Calculated properties

OFR2 predicts that Sb2Al3P5 (I-4m2) (at p = 3 GPa) has an electronic density of states near the Fermi level (within about 0.2 eV) of 0.144 states/eV per atom.

evGW0@r2SCAN predicts that chalcopyrite CuAlSe2 (I-42d) has a calculated smallest direct gap of 2.036 eV. In experiments on it, the band gap is 2.72 eV (298 K, direct).

LDA gives Sr2Ca2Bi2S (I4/mmm) a lowest q = 0 optical phonon frequency ν_opt (minus sign if imaginary) of 50.45 1/cm.

GGA-PBEsol gives MgSc2Se2Te2 (P1) (lattice parameters set to MgGa2Se2Te2 values) (remark: without LO-TO splitting) a highest phonon wavenumber at q = 0 (without LO–TO splitting) of 310 1/cm.